Simulation summary

compound  space group  system  functional  result
ZnSi₂O₅  C2/c  -  HSE06  calculated minimum direct band gap 5.864 eV
C₄Cl₃CoO₄Si  R3  at 4.5 GPa  HSE06+D3  volume 15.6 Å^3/atom